DFT results

| crystal | case | method | remark | result |
|---|---|---|---|---|
| gaseous TiF3(NH2) | name: amidotrifluorotitanium | binary-encounter-Bethe (BEB) theory on Hartree-Fock orbitals with an ωB97M-V threshold | not checked against measurements; Hartree-Fock's electronic state may differ from DFT's | ionization rate constant Kiz for Maxwellian electrons at Te = 2 eV 5.9e-17 m³/s; ionization rate constant Kiz for Maxwellian electrons at Te = 3 eV 5.9e-16 m³/s; ionization rate constant Kiz for Maxwellian electrons at Te = 5 eV 5e-15 m³/s; ionization rate constant Kiz for Maxwellian electrons at Te = 10 eV 3.5e-14 m³/s |
| clean Si(001) 2×1 | reaction SbH3(g) → SbH2* + H* (dissociative adsorption) at the two atoms of one dimer (bare Ge and bare Ge), 2.36 nm² cell | transition-state theory on r²SCAN+rVV10 | this method missed its lab check on barriers; a barrierless path may exist | log₁₀ of the rate of crossing the barrier from the gas, per free site, in s⁻¹, at p = 1 Torr and T = 400 °C 4.0; log₁₀ of the rate of crossing the barrier from the gas, per free site, in s⁻¹, at p = 1 Torr and T = 600 °C 3.7; log₁₀ of the rate of crossing the barrier from the gas, per free site, in s⁻¹, at p = 1 Torr and T = 800 °C 3.5; log₁₀ of the rate of crossing the barrier from the gas, per free site, in s⁻¹, at p = 1 Torr and T = 1000 °C 3.4; log10(k/s⁻¹) from the adsorbed state at 400 °C 7.9; log10(k/s⁻¹) from the adsorbed state at 600 °C 9.0 |
| reaction Ti(N(CH3)2)(Cp)* → Ti(Cp)* + N(CH3)2* on Al-terminated Al3Ti(110) | - | harmonic transition-state theory on rev-vdW-DF2 | this method missed its lab check on barriers; the program warned about an electronic state | log10 of the rate constant of the forward reaction in s⁻¹ at 200 °C 4.0; log10 of the rate constant of the forward reaction in s⁻¹ at 300 °C 5.6; log10 of the rate constant of the forward reaction in s⁻¹ at 400 °C 6.8; log₁₀(k_−1/s⁻¹), reverse step, per site with θ = 1 for each reacting adsorbate, T = 300 °C 4.9 |
| bare Ru(0001) | H2O adsorbed on a full inhibitor layer of acetic acid (bound by AcOH → C2H3O2* + ½ H2; 7.6 per nm²), 1.57 nm² cell | rev-vdW-DF2//r²SCAN+rVV10 | r2SCAN+rVV10 missed its lab check on layers' densities and losses; includes a rearrangement of the surface | energy change on adsorption of the intact molecule (negative if bound) -0.45 eV |